{"compound": "Hf4Zr3Mn", "space_group": "Pmm2", "method": "LDA", "remark": "doubtful: it includes the strain energy of another functional's geometry", "E_f [eV per atom]": 0.2}